Computed values

Task: estimate the r2SCAN+rVV10 result for the reaction O-AlCl2* + NH3 → O-AlCl(NH2)* + HCl (co-reactant's ligand exchange; following O-H* + AlCl3 → O-AlCl2* + HCl; the grafted Al is bonded to one O and one OH of the surface) on α-cristobalite SiO2(101) surface with a single-silanol density of 4.9 nm⁻² (1.63 nm² cell) (remark: not checked against measurements).
Answer: adsorption energy before reaction, E(adsorbed) − E(separated) -0.96 eV and reaction energy from separated reactants to separated products 0.74 eV

Q: What does r2SCAN+rVV10 give for the reaction Si2H6(g) → SiH3* + SiH3* (dissociative adsorption) at two neighbouring top atoms (bare Si and bare Si) on Si(111) surface with all other surface sites capped by H (1.15 nm² cell) (remark: not checked against measurements)?
A: The adsorption energy before reaction, E(adsorbed) − E(separated) is -0.31 eV and the reaction energy relative to the separated reactants is -2.79 eV.

Q: What does ωB97M-V//r2SCAN+rVV10 give for the reaction SiCl2(g) + H* → SiHCl2* (insertion in a surface bond) at a surface Ge atom next to Si on H-passivated Si(001)-(2×1) (2.36 nm² cell) (remark: not checked against measurements)?
A: The adsorption energy before reaction, E(adsorbed) − E(separated) is -0.51 eV and the reaction energy relative to the separated reactants is -1.99 eV.